WC predicts that tetragonal SrMgAg (I4/mmm) has a density of states within about 0.2 eV of the Fermi energy of 0.702 states/eV per atom. HSE06 predicts that tetragonal CaMg<sub>4</sub>Ge<sub>3</sub> (P4/mmm) has a density of states within about 0.2 eV of the Fermi energy of 0.121 states/eV per atom. optB88-vdW predicts that tetragonal ZrPtPdZn (I-4m2) has a density of states within about 0.2 eV of the Fermi energy of 0.468 states/eV per atom and an average Fermi velocity of 2.724 10⁵ m/s. r2SCAN predicts that trigonal MgPdInSn (P3m1) has a density of states within about 0.2 eV of the Fermi energy of 0.338 states/eV per atom, an average Fermi velocity of 8.614 10⁵ m/s, a direction-averaged Drude plasma frequency of 5.647 eV, a bare in-plane plasma frequency ω<sub>p</sub>,ab of 5.955 eV, an intraband plasma frequency ω<sub>p</sub> (E ∥ c) of 4.972 eV and a direction-averaged resistivity scaling figure of merit (ρ<sub>0λ</sub>) of 14.76 10⁻¹⁶ Ω m². optB88-vdW gives trigonal NbSnPtS<sub>6</sub> (P3m1) a density of states within about 0.2 eV of the Fermi energy of 0.286 states/eV per atom. optB86b-vdW predicts that ThCr2Si2-type BaRh<sub>2</sub>As<sub>2</sub> has a density of states within about 0.2 eV of the Fermi energy of 0.665 states/eV per atom. r2SCAN predicts that tetragonal VNbRh<sub>6</sub> (P4/mmm) has a density of states within about 0.2 eV of the Fermi energy of 0.509 states/eV per atom. HISS predicts that monoclinic PtPdSe<sub>4</sub> (C2/m) (+0.75% equibiaxial strain in (100)) has a density of states within about 0.2 eV of the Fermi energy of 0.197 states/eV per atom. PBEsol gives cubic CoPdAs (F-43m) (lattice fixed to that of RuPdAs) a density of states within about 0.2 eV of the Fermi energy of 0.888 states/eV per atom, an average Fermi velocity of 2.910 10⁵ m/s and a maximum local spin moment of 0.050 μB. HSE06 gives orthorhombic ZrGaAl (Pmma) a density of states within about 0.2 eV of the Fermi energy of 0.325 states/eV per atom. r2SCAN-L predicts that cubic CrMn<sub>2</sub>Ga (Fm-3m) (remark: doubtful) has a density of states within about 0.2 eV of the Fermi energy of 0.953 states/eV per atom, an average Fermi velocity of 2.445 10⁵ m/s, a DOS spin polarization near E<sub>F</sub> of -35.13 % and a maximum local spin moment of 3.344 μB. HSE06 predicts that monoclinic CoCuAl<sub>5</sub> (Cm) has a density of states within about 0.2 eV of the Fermi energy of 0.326 states/eV per atom. LDA (VWN) predicts that tetragonal VSb<sub>2</sub> (I4/mcm) (lattice fixed to that of FeSb<sub>2</sub>) has a density of states within about 0.2 eV of the Fermi energy of 0.931 states/eV per atom. LDA gives W (Ibam) a density of states within about 0.2 eV of the Fermi energy of 0.973 states/eV per atom. N12 predicts that rhombohedral InAgSSe (R-3m) (lattice fixed to that of YAgSSe) has a density of states within about 0.2 eV of the Fermi energy of 0.287 states/eV per atom. r2SCAN+SOC gives Ba2N2H (C2/c) (+1% biaxial strain in the (001) plane) a density of states within about 0.2 eV of the Fermi energy of 0.390 states/eV per atom, a strain energy of 0.507 meV per atom and a mean biaxial stress (tension positive) of 0.387 GPa. HISS predicts that tetragonal LaRu<sub>2</sub>In<sub>2</sub>B (P4/mmm) has a density of states within about 0.2 eV of the Fermi energy of 0.253 states/eV per atom. HSE06 predicts that orthorhombic YLaSi<sub>2</sub> (Amm2) (lattice fixed to that of CaLaSi<sub>2</sub>) has a density of states within about 0.2 eV of the Fermi energy of 0.555 states/eV per atom and an average Fermi velocity of 3.719 10⁵ m/s. PBEsol gives BaPdLi2 (R-3m) a density of states within about 0.2 eV of the Fermi energy of 0.623 states/eV per atom, an average Fermi velocity of 3.205 10⁵ m/s, a direction-averaged Drude plasma frequency of 2.937 eV, a bare in-plane plasma frequency ω<sub>p</sub>,ab of 2.662 eV, an intraband plasma frequency ω<sub>p</sub> (E ∥ c) of 3.422 eV and a direction-averaged resistivity scaling figure of merit (ρ<sub>0λ</sub>) of 24.77 10⁻¹⁶ Ω m². HISS predicts that fcc Cu (ε_[001] = +1%, uniaxial) has a density of states within about 0.2 eV of the Fermi energy of 0.209 states/eV per atom and an average Fermi velocity of 15.56 10⁵ m/s. PBEsol gives cubic HfIr<sub>3</sub> (Pm-3m) a density of states within about 0.2 eV of the Fermi energy of 0.686 states/eV per atom and an average Fermi velocity of 5.066 10⁵ m/s. BEEF-vdW gives TaNb2V2N5 (P3m1) a density of states within about 0.2 eV of the Fermi energy of 0.139 states/eV per atom. r2SCAN predicts that Ti2Mo (Cmcm) has a density of states within about 0.2 eV of the Fermi energy of 1.194 states/eV per atom. TM gives orthorhombic HfRuVN<sub>3</sub> (Imm2) (remark: doubtful: a missing or small moment may come from starting with too little spin, or none) a density of states within about 0.2 eV of the Fermi energy of 0.484 states/eV per atom. r2SCAN predicts that hexagonal Mo<sub>4</sub>GaGeC<sub>2</sub> (P-6m2) has a density of states within about 0.2 eV of the Fermi energy of 0.501 states/eV per atom. LDA predicts that tetragonal CaAgSi<sub>3</sub> (I4mm) has a density of states within about 0.2 eV of the Fermi energy of 0.223 states/eV per atom. PBEsol gives trigonal ZrTi<sub>3</sub>B<sub>2</sub>S<sub>2</sub> (P3m1) a density of states within about 0.2 eV of the Fermi energy of 0.516 states/eV per atom, a VRH shear modulus G of 115.3 GPa, a Young's modulus E in the Hill approximation of 279.7 GPa, a single-crystal elastic constant C11 of 280.7 GPa, a single-crystal elastic constant C12 of 93.86 GPa and a single-crystal elastic constant C13 of 97.87 GPa. r2SCAN+SOC predicts that TiRhAl2 (I4/mmm) (at 4.5 GPa) has a density of states within about 0.2 eV of the Fermi energy of 0.718 states/eV per atom, a maximum local spin moment of 0.978 μB and a magnitude of the largest atomic orbital magnetic moment of 0.003 μB. HSE06 gives AuCu2In (Pmmm) (on the lattice of AuAg2In) a density of states within about 0.2 eV of the Fermi energy of 0.260 states/eV per atom and an average Fermi velocity of 13.28 10⁵ m/s. BEEF-vdW gives AgInSn (I4mm) (remark: doubtful) a density of states within about 0.2 eV of the Fermi energy of 0.496 states/eV per atom and an average Fermi velocity of 9.971 10⁵ m/s. vdW-DF-C09 predicts that hexagonal Pd<sub>6</sub>GeSi<sub>2</sub> (P-6) has a density of states within about 0.2 eV of the Fermi energy of 0.212 states/eV per atom. PBEsol+SOC gives Cs2KAuF6 (Fm-3m) (on the lattice of Cs2KCuF6) (remark: doubtful: a missing or small moment may come from starting with too little spin, or none) a density of states within about 0.2 eV of the Fermi energy of 0.998 states/eV per atom.